MgO(100) (Fm-3m) on a Ti(10-10) (P6_3/mmc) substrate by r²SCAN+rVV10 (remark: this method missed its lab check) → film's out-of-plane static permittivity 9.83
P4/nmm LaOBr(001) on Fm-3m Rh(100) by r²SCAN+rVV10 (remark: this method missed its lab check) → film's out-of-plane static permittivity 11.1
P4/nmm LaOF(101) on I4/mmm WSi2(110) by r²SCAN+rVV10 (remark: this method missed its lab check) → film's out-of-plane static permittivity 13.6
BaF2(111) (Fm-3m) on a ML MoS2 substrate by r²SCAN+rVV10 (remark: this method missed its lab check) → film's out-of-plane static permittivity 7.40
Al2O3(0001) (R-3c) on a Ru(0001) (P6_3/mmc) substrate by r²SCAN+rVV10 (remark: this method missed its lab check) → film's out-of-plane static permittivity 11.3
SiO2(10-10) (P3_221) on a Pd(111) (Fm-3m) substrate by r²SCAN+rVV10 (remark: this method missed its lab check) → film's out-of-plane static permittivity 4.60
YOF(0001) (R-3m) on a HfN(100) (Fm-3m) substrate by r²SCAN+rVV10 (remark: this method missed its lab check) → film's out-of-plane static permittivity 11.3
Lu2O3(110) (Ia-3) on a Nb(110) (Im-3m) substrate by r²SCAN+rVV10 (remark: carriers leaked into the film; this method missed its lab check) → film's out-of-plane static permittivity 12.4